DFT results

Calculations on the (11-20) face of InGaAsP in P3m1 (4.1 Å slab) with PBEsol yield an E_vac − E_VBM of 5.5 eV.